- 4H-SiC in P63mc, S on C's site next to vanadium (V, which isn't a vacancy) on Si's site, 4H polytype, charge 0, spin 3/2, on the quasi-cubic site of C and the quasi-cubic site of Si, about Cs symmetry, nucleus: C with 3 Si at 1.81 to 1.83 Å and 1 V at 2.02 Å, 2.02 Å from the atom with the most spin: HSE06 isotropic ¹³C hyperfine coupling a -9.36 MHz, axial ¹³C hyperfine coupling b (A∥ = a + 2b) -0.94 MHz, net spin on the atom (in its Voronoi cell) 0.020 electrons, net s spin on the atom (in its PAW sphere) -0.005 electrons, net p spin on the atom (in its PAW sphere) -0.018 electrons
- cubic diamond (C), gold on a lattice site (Au(C)), charge +2, spin 1/2, about C3v symmetry, nucleus: C with 4 C at 1.52 to 1.54 Å, 3.64 Å from the atom with the most spin, mean of 3 alike: HSE06 isotropic ¹³C hyperfine coupling a 7.58 MHz, axial ¹³C hyperfine coupling b (A∥ = a + 2b) 1.55 MHz, net spin on the atom (in its Voronoi cell) 0.010 electrons, net s spin on the atom (in its PAW sphere) 0.001 electrons, net p spin on the atom (in its PAW sphere) 0.006 electrons